DFT results

tetragonal IrNiCuAl₃ [P4mm, no. 99]; r²SCAN; phonon-induced electrical resistivity parallel to the basal plane at 300 K 8.330 uOhm cm; phonon-limited resistivity along the c axis at 300 K 14.80 uOhm cm; λep 0.175; average distance an electron travels between collisions at 300 K 22.70 nm
tetragonal Mo₃RhPt₂ [P4/mmm, no. 123]; PBEsol (remark: doubtful); phonon-induced electrical resistivity parallel to the basal plane at 300 K 18.37 uOhm cm; phonon-limited resistivity along the c axis at 300 K 23.72 uOhm cm; λep 0.697; average distance an electron travels between collisions at 300 K 6.660 nm
tetragonal CoNi₄Al₅ [P4/mmm, no. 123]; r²SCAN; phonon-induced electrical resistivity parallel to the basal plane at 300 K 7.491 uOhm cm; phonon-limited resistivity along the c axis at 300 K 8.146 uOhm cm; λep 0.244; average distance an electron travels between collisions at 300 K 17.93 nm
tetragonal TaNbAu [P4/nmm, no. 129], on the lattice of TaNbPd; r²SCAN; phonon-induced electrical resistivity parallel to the basal plane at 300 K 18.15 uOhm cm; phonon-limited resistivity along the c axis at 300 K 23.12 uOhm cm; λep 0.484; average distance an electron travels between collisions at 300 K 6.538 nm
trigonal NbV₅ [P3̄m1, no. 164]; r²SCAN (remark: doubtful); phonon-induced electrical resistivity parallel to the basal plane at 300 K 50.70 uOhm cm; phonon-limited resistivity along the c axis at 300 K 44.71 uOhm cm; λep 1.488; average distance an electron travels between collisions at 300 K 1.340 nm
tetragonal ScZn₂Al [P4/mmm, no. 123]; r²SCAN; phonon-induced electrical resistivity parallel to the basal plane at 300 K 15.54 uOhm cm; phonon-limited resistivity along the c axis at 300 K 12.34 uOhm cm; λep 0.456; average distance an electron travels between collisions at 300 K 6.830 nm
hexagonal Ti₄GePN₂ [P6̄m2, no. 187], on the lattice of V4GePN2; r²SCAN; phonon-induced electrical resistivity parallel to the basal plane at 300 K 17.13 uOhm cm; phonon-limited resistivity along the c axis at 300 K 32.49 uOhm cm; λep 0.318; average distance an electron travels between collisions at 300 K 8.139 nm
trigonal Ga₂NAs [P3m1, no. 156], +1% biaxial strain in the (0001) plane, other dimensions held; PBEsol; phonon-induced electrical resistivity parallel to the basal plane at 300 K 37.90 uOhm cm; phonon-limited resistivity along the c axis at 300 K 70.31 uOhm cm; λep 0.271; average distance an electron travels between collisions at 300 K 11.49 nm